First-principles data

| Crystal | Space group | Functional | Result |
|---|---|---|---|
| Sc2NiRu5B2 | P4/mbm | DFT-r2SCAN | Sc 3d orbital occupancy per atom 1.8; centroid of the occupied Sc 3d PDOS (E_F = 0) -2.35 eV; Ni 3d orbital occupancy per atom 8.7; centroid of the occupied Ni 3d PDOS (E_F = 0) -2.06 eV; Ru 4d orbital occupancy per atom 7.3; centroid of the occupied Ru 4d PDOS (E_F = 0) -2.57 eV |
| Pb5Ti5O14 | P1 | r2SCAN+U | Pb 6s orbital occupancy per atom 1.8; DOS-weighted average of E − E_VBM over occupied Pb 6s states -7.34 eV; Pb 6p orbital occupancy per atom 1.0; DOS-weighted average of E − E_VBM over occupied Pb 6p states -4.55 eV; Ti 3d orbital occupancy per atom 2.0; DOS-weighted average of E − E_VBM over occupied Ti 3d states -5.06 eV |
| Y2Ir2Si2C | C2/m | DFT-r2SCAN | Y 4d orbital occupancy per atom 2.2; centroid of the occupied Y 4d PDOS (E_F = 0) -3.16 eV; Ir 5d orbital occupancy per atom 7.7; centroid of the occupied Ir 5d PDOS (E_F = 0) -4.36 eV; Si 3p orbital occupancy per atom 2.9; centroid of the occupied Si 3p PDOS (E_F = 0) -4.21 eV |
| Zr2NbSn | P4/mmm | DFT-r2SCAN | Sn 5p orbital occupancy per atom 3.0; centroid of the occupied Sn 5p PDOS (E_F = 0) -2.83 eV |
| Ba2Cu12Zn5 | R-3m | DFT-r2SCAN | Ba 5p orbital occupancy per atom 6.0; centroid of the occupied Ba 5p PDOS (E_F = 0) -13.31 eV; Cu 3d orbital occupancy per atom 9.8; centroid of the occupied Cu 3d PDOS (E_F = 0) -3.03 eV; Zn 3d orbital occupancy per atom 10; centroid of the occupied Zn 3d PDOS (E_F = 0) -7.65 eV |
| Y2ZrCu4Si4 | Immm | DFT-r2SCAN | Y 4d orbital occupancy per atom 2.4; centroid of the occupied Y 4d PDOS (E_F = 0) -3.12 eV; Zr 4d orbital occupancy per atom 3.1; centroid of the occupied Zr 4d PDOS (E_F = 0) -2.42 eV; Cu 3d orbital occupancy per atom 9.7; centroid of the occupied Cu 3d PDOS (E_F = 0) -3.79 eV |
| Ba4GeSb | C2/c | DFT-r2SCAN | Ba 5p orbital occupancy per atom 6.0; centroid of the occupied Ba 5p PDOS (E_F = 0) -14.61 eV; Ge 4s orbital occupancy per atom 1.8; centroid of the occupied Ge 4s PDOS (E_F = 0) -7.54 eV; Ge 4p orbital occupancy per atom 4.2; centroid of the occupied Ge 4p PDOS (E_F = 0) -1.32 eV |
| PdH2I8 | P-1 | r2SCAN+rVV10 | Pd 4d orbital occupancy per atom 9.1; DOS-weighted average of E − E_VBM over occupied Pd 4d states -2.04 eV; H 1s orbital occupancy per atom 0.7; DOS-weighted average of E − E_VBM over occupied H 1s states -4.84 eV; I 5p orbital occupancy per atom 5.0; DOS-weighted average of E − E_VBM over occupied I 5p states -1.98 eV |
| Mg3In4Sn | C2/m | DFT-r2SCAN | In 5s orbital occupancy per atom 1.4; centroid of the occupied In 5s PDOS (E_F = 0) -5.30 eV; In 5p orbital occupancy per atom 2.4; centroid of the occupied In 5p PDOS (E_F = 0) -2.89 eV; Sn 5s orbital occupancy per atom 1.7; centroid of the occupied Sn 5s PDOS (E_F = 0) -7.01 eV |
| KNaFe2Cl6 | C2/c | r2SCAN+U+rVV10 | K 3p orbital occupancy per atom 6.0; DOS-weighted average of E − E_VBM over occupied K 3p states -12.21 eV; Fe 3d orbital occupancy per atom 6.2; DOS-weighted average of E − E_VBM over occupied Fe 3d states -3.51 eV; Cl 3p orbital occupancy per atom 5.7; DOS-weighted average of E − E_VBM over occupied Cl 3p states -2.45 eV |
| Np2Rh3Pt3 | Pmmm | DFT-r2SCAN | Pt 5d orbital occupancy per atom 8.8; centroid of the occupied Pt 5d PDOS (E_F = 0) -3.48 eV |
| BaLaBr5 | C2/c | r2SCAN+rVV10 | Ba 5p orbital occupancy per atom 6.0; DOS-weighted average of E − E_VBM over occupied Ba 5p states -11.92 eV; La 5d orbital occupancy per atom 1.6; La 4f orbital occupancy per atom 0.2; DOS-weighted average of E − E_VBM over occupied La 4f states -1.37 eV; Br 4p orbital occupancy per atom 5.5 |
| Ni2Pd2SnSi | P4mm | DFT-r2SCAN | Sn 5p orbital occupancy per atom 2.8; centroid of the occupied Sn 5p PDOS (E_F = 0) -4.34 eV; Si 3p orbital occupancy per atom 2.9; centroid of the occupied Si 3p PDOS (E_F = 0) -4.97 eV |
| LaRhAl4Ge2 | P4/mmm | DFT-r2SCAN | La 5d orbital occupancy per atom 2.2; centroid of the occupied La 5d PDOS (E_F = 0) -3.12 eV; La 4f orbital occupancy per atom 0.2; centroid of the occupied La 4f PDOS (E_F = 0) -1.48 eV; Rh 4d orbital occupancy per atom 8.5; centroid of the occupied Rh 4d PDOS (E_F = 0) -3.50 eV |
| MnIrTe4 | P2/m | r2SCAN+rVV10 | Te 5p orbital occupancy per atom 4.2; centroid of the occupied Te 5p PDOS (E_F = 0) -3.26 eV |
| ErCo3Ga2 | P6/mmm | DFT-r2SCAN | Ga 4p orbital occupancy per atom 2.5; centroid of the occupied Ga 4p PDOS (E_F = 0) -3.71 eV |
| MoCrCo2 | P4/mmm | DFT-r2SCAN | Mo 4d orbital occupancy per atom 5.4; centroid of the occupied Mo 4d PDOS (E_F = 0) -2.97 eV; Cr 3d orbital occupancy per atom 5.1; centroid of the occupied Cr 3d PDOS (E_F = 0) -2.13 eV; Co 3d orbital occupancy per atom 7.7; centroid of the occupied Co 3d PDOS (E_F = 0) -2.55 eV |
| Y4Pd | I-42d | DFT-r2SCAN | Y 4d orbital occupancy per atom 2.0; centroid of the occupied Y 4d PDOS (E_F = 0) -1.21 eV; Pd 4d orbital occupancy per atom 9.2; centroid of the occupied Pd 4d PDOS (E_F = 0) -3.95 eV |
| CeCo12B6 | R-3m | DFT-r2SCAN | B 2p orbital occupancy per atom 2.7; centroid of the occupied B 2p PDOS (E_F = 0) -4.36 eV |
| Cs2PdWSe4 | Fddd | r2SCAN+rVV10 | Se 4p orbital occupancy per atom 4.6; DOS-weighted average of E − E_VBM over occupied Se 4p states -3.10 eV |
| CaCr2F12 | P-1 | r2SCAN+U+rVV10 | Cr 3d orbital occupancy per atom 3.6; DOS-weighted average of E − E_VBM over occupied Cr 3d states -4.56 eV; F 2p orbital occupancy per atom 5.4; DOS-weighted average of E − E_VBM over occupied F 2p states -2.99 eV |
| TlHgIrF6 | P-31c | DFT-r2SCAN | Tl 6s orbital occupancy per atom 1.9; DOS-weighted average of E − E_VBM over occupied Tl 6s states -3.26 eV; Tl 6p orbital occupancy per atom 0.3; DOS-weighted average of E − E_VBM over occupied Tl 6p states -5.21 eV; Hg 5d orbital occupancy per atom 9.9; DOS-weighted average of E − E_VBM over occupied Hg 5d states -6.00 eV |
| LaMg2PtAu | I4mm | DFT-r2SCAN | La 5d orbital occupancy per atom 2.2; centroid of the occupied La 5d PDOS (E_F = 0) -2.59 eV; La 4f orbital occupancy per atom 0.2; centroid of the occupied La 4f PDOS (E_F = 0) -2.21 eV; Pt 5d orbital occupancy per atom 9.3; centroid of the occupied Pt 5d PDOS (E_F = 0) -3.35 eV |
| Ni14GaSn | P4/mmm | DFT-r2SCAN | Sn 5s orbital occupancy per atom 1.4; centroid of the occupied Sn 5s PDOS (E_F = 0) -8.99 eV; Sn 5p orbital occupancy per atom 3.1; centroid of the occupied Sn 5p PDOS (E_F = 0) -4.80 eV |